According to vdW-DF-C09, a Mo dopant on a Ta site (MoTa) in Li2TaNbO6 (space group R-3) (sublattice concentration 1/4) (remark: doubtful: it includes the strain energy of another functional's geometry) has a substitution energy E_sub of 3.72 eV.

According to LDA, a Si dopant on an Al site (SiAl) in Hf2CuAl3 (space group R-3m) (sublattice concentration 1/12) (remark: doubtful: it includes the strain energy of another functional's geometry) has a substitution energy E_sub of -0.48 eV.

According to PBE, a Bi dopant on a Se site (BiSe) in MoSeTe (space group P-6m2) (sublattice concentration 1/8) (remark: doubtful: it includes the strain energy of another functional's geometry) has a substitution energy E_sub of 1.93 eV.

According to SevenNet-0 (machine-learned potential), an In dopant on a Ge site (InGe) (next to 1 Co, 6 Ge and 3 Ru) in RuCoNiGe6 (space group P3m1) (sublattice concentration 1/24) has a substitution energy E_sub of -0.08 eV.

At the LDA level, a Bi dopant on a Si site (BiSi) (site 1 of 2) in Ta6Ni16Si7 G phase (sublattice concentration 1/7) (remark: doubtful: it includes the strain energy of another functional's geometry) shows a substitution energy E_sub of 4.92 eV.

According to PBEsol, a Sb dopant on a Si site (SbSi) (site 4 of 7) in GeSi7 (space group P21/m) (sublattice concentration 1/28) has a substitution energy E_sub of 0.87 eV.

At the r²SCAN level, a Se dopant on a S site (SeS) (site 4 of 4) in 6R-TaS2 (sublattice concentration 1/16) (remark: doubtful: it includes the strain energy of another functional's geometry) shows a substitution energy E_sub of 0.36 eV.

At the PBE+D3(BJ) level, Sb substituting for S in SnPtSSe3 (space group P3m1) (1 in 4) shows a substitution energy E_sub of 1.25 eV.

According to MACE-MPA-0 (machine-learned potential), O substituting for N (site 2 of 6) in ScAlN2 (space group P3m1) (1 in 18) has a substitution energy E_sub of -3.64 eV.

According to vdW-DF-cx, Fe substituting for W in WVS4 (space group P-6m2) (1 in 4) (remark: doubtful: it includes the strain energy of another functional's geometry) has a substitution energy E_sub of 2.48 eV.

According to r²SCAN, a Si dopant on a Ga site (SiGa) in InGaSe3 (space group R32) (sublattice concentration 1/6) has a substitution energy E_sub of 1.30 eV.

At the PET-OMat-S (machine-learned potential) level, a Si dopant on an Al site (SiAl) (next to 12 Al) in ZnAl2 (space group P-3m1) (sublattice concentration 1/16) shows a substitution energy E_sub of 0.33 eV.